{"formula": "Sr2LaSi4", "sg": "Immm, No. 71", "xc": "r²SCAN", "compression modulus [GPa]": 58}
{"formula": "ordered AgIn0.5Ga0.5S2", "sg": "I-4, No. 82", "xc": "r²SCAN", "compression modulus [GPa]": 63}